Calculated properties

According to Tersoff (force field), ordered Ge₀.₂₅Si₀.₇₅ (P2/m) has a volume of 20.6 Å³/atom.
According to PET-OMat-S (machine-learned potential), the Au-Al compound Au₂Al (P6₃/mmc) has a volume of 16.9 Å³/atom.
According to PBEsol, Ge2SiN4 (P21/m) (+2% uniaxial strain along [100]) has a volume of 12.0 Å³/atom.
At the PET-OMat-S (machine-learned potential) level, the europium iron oxide Eu₃FeO (Pm3̄m) (-1% biaxial strain in the (110) plane) shows a volume of 25.4 Å³/atom.